First-principles data

- lanthanum scandium iron oxide (La2ScFeO6) (Pm): PBEsol formation energy -2.97 eV per atom
- Tb2Fe17C (C2/m): PBE formation energy -0.03 eV per atom